DFT results

r2SCAN meta-GGA predicts that tetragonal Rh$_2$VIn (I4/mmm, No. 139) has a field gradient Vzz (Rh) of 3.26 ×10²¹ V/m², a field gradient's asymmetry (Rh) of 0.14, a field gradient Vzz (V) of 5.43 ×10²¹ V/m², a field gradient's asymmetry (V) of 0.01, a quadrupole coupling size (V) of 6.83 MHz and a highest NQR line (V) of 1.46 MHz.
r²SCAN+rVV10 predicts that trigonal FrNi$_2$Te$_3$ (P$\bar{3}$m1, No. 164) has a field gradient Vzz (Fr) of -6.00 ×10²¹ V/m², a field gradient's asymmetry (Fr) of 0.00, a field gradient Vzz (Te) of -11.7 ×10²¹ V/m² and a field gradient's asymmetry (Te) of 0.58.
r²SCAN+rVV10 predicts that FrCuO (Cmcm) has a field gradient Vzz (O) of -6.29 ×10²¹ V/m², a field gradient's asymmetry (O) of 0.26, a quadrupole coupling size (O) of 3.89 MHz and a highest NQR line (O) of 1.15 MHz.
r2SCAN meta-GGA predicts that monoclinic AgZnSb (C2/m, No. 12) has a field gradient Vzz (Ag) of 11.1 ×10²¹ V/m², a field gradient's asymmetry (Ag) of 0.07, a field gradient Vzz (Zn) of -2.59 ×10²¹ V/m², a field gradient's asymmetry (Zn) of 0.48, a quadrupole coupling size (Zn) of 7.64 MHz and a highest NQR line (Zn) of 2.20 MHz.
r2SCAN meta-GGA predicts that tetragonal Ca$_2$Ag$_3$Zn$_4$In (P$\bar{4}$m2, No. 115) has a field gradient Vzz (Ca) of 1.47 ×10²¹ V/m², a field gradient's asymmetry (Ca) of 0.13, a quadrupole coupling size (Ca) of 1.45 MHz, a highest NQR line (Ca) of 0.310 MHz, a field gradient Vzz (In) of -6.45 ×10²¹ V/m² and a field gradient's asymmetry (In) of 0.00.
r2SCAN meta-GGA predicts that LaRh2In5 (Immm) has a field gradient Vzz (La) of 14.4 ×10²¹ V/m², a field gradient's asymmetry (La) of 0.21, a quadrupole coupling size (La) of 71.5 MHz, a highest NQR line (La) of 15.3 MHz, a field gradient Vzz (Rh) of -1.94 ×10²¹ V/m² and a field gradient's asymmetry (Rh) of 0.21.
r2SCAN meta-GGA gives Tl2PaF7 (C2/c) a field gradient Vzz (Tl) of -4.06 ×10²¹ V/m², a field gradient's asymmetry (Tl) of 0.73, a field gradient Vzz (Pa) of 45.9 ×10²¹ V/m² and a field gradient's asymmetry (Pa) of 0.39.
r2SCAN meta-GGA predicts that ThPt2Ge2 (P4/nmm) has a field gradient Vzz (Th) of 6.18 ×10²¹ V/m², a field gradient's asymmetry (Th) of 0.00, a quadrupole coupling size (Th) of 464 MHz and a highest NQR line (Th) of 139 MHz.
r2SCAN meta-GGA predicts that LaPtCu (P-6m2) has a field gradient Vzz (La) of -3.86 ×10²¹ V/m², a field gradient's asymmetry (La) of 0.00, a quadrupole coupling size (La) of 19.2 MHz, a highest NQR line (La) of 4.12 MHz, a field gradient Vzz (Cu) of 7.18 ×10²¹ V/m² and a field gradient's asymmetry (Cu) of 0.00.
r²SCAN+rVV10 gives monoclinic C$_{15}$H$_{14}$ClN$_5$O$_4$ (C2/c, No. 15) a field gradient Vzz (Cl) of 0.88 ×10²¹ V/m², a field gradient's asymmetry (Cl) of 0.81, a quadrupole coupling size (Cl) of 1.73 MHz and a highest NQR line (Cl) of 0.958 MHz.
r²SCAN+rVV10 predicts that SiNCl (Pca21) has a field gradient Vzz (Cl) of 18.9 ×10²¹ V/m², a field gradient's asymmetry (Cl) of 0.09, a quadrupole coupling size (Cl) of 37.4 MHz and a highest NQR line (Cl) of 18.7 MHz.
r2SCAN meta-GGA gives hexagonal NiPd$_5$ (P$\bar{6}$2m, No. 189) a field gradient Vzz (Ni) of 1.71 ×10²¹ V/m², a field gradient's asymmetry (Ni) of 0.71, a quadrupole coupling size (Ni) of 6.71 MHz and a highest NQR line (Ni) of 3.62 MHz.
r²SCAN+U predicts that orthorhombic K$_2$SrCu(NO$_2$)$_6$ (Fmmm, No. 69) has a field gradient Vzz (K) of -0.52 ×10²¹ V/m², a field gradient's asymmetry (K) of 0.64, a quadrupole coupling size (K) of 0.763 MHz, a highest NQR line (K) of 0.407 MHz, a field gradient Vzz (Sr) of -2.61 ×10²¹ V/m² and a field gradient's asymmetry (Sr) of 0.24.
r²SCAN+rVV10 predicts that hexagonal YScH$_2$Cl$_4$ (P$\bar{6}$m2, No. 187) has a field gradient Vzz (Y) of 5.85 ×10²¹ V/m², a field gradient's asymmetry (Y) of 0.00, a field gradient Vzz (Sc) of 2.32 ×10²¹ V/m², a field gradient's asymmetry (Sc) of 0.00, a quadrupole coupling size (Sc) of 12.4 MHz and a highest NQR line (Sc) of 2.65 MHz.
r2SCAN meta-GGA gives monoclinic Ta$_2$Nb$_8$Rh (C2/m, No. 12) a field gradient Vzz (Ta) of -10.1 ×10²¹ V/m², a field gradient's asymmetry (Ta) of 0.50, a quadrupole coupling size (Ta) of 774 MHz, a highest NQR line (Ta) of 162 MHz, a field gradient Vzz (Rh) of -2.27 ×10²¹ V/m² and a field gradient's asymmetry (Rh) of 0.28.
r2SCAN meta-GGA gives orthorhombic LaYNiRh (Amm2, No. 38) a field gradient Vzz (Ni) of 4.53 ×10²¹ V/m², a field gradient's asymmetry (Ni) of 0.64, a quadrupole coupling size (Ni) of 17.7 MHz, a highest NQR line (Ni) of 9.45 MHz, a field gradient Vzz (Rh) of -5.16 ×10²¹ V/m² and a field gradient's asymmetry (Rh) of 0.24.